DFT results

compound, system, functional, remark, switching barrier [meV per 8-atom cell]
"2D NbOCl2 (monolayer, NbOI2 prototype)", "at -1% biaxial strain, uniform polarization reversal at fixed lattice", DFT (r2SCAN), not checked against measurements, 11.09